First-principles data

compound  space group  method  result
tetragonal MnCmO4  I41/amd, No. 141  r²SCAN+U  mean Bader basin volume (Mn) 7.8 Å³; mean Bader basin volume (Cm) 16.1 Å³; mean Bader basin volume (O) 14.9 Å³
CoGaAl2  Cmcm  DFT-r2SCAN  mean Bader basin volume (Co) 21.2 Å³; mean Bader basin volume (Ga) 15.6 Å³; mean Bader basin volume (Al) 9.3 Å³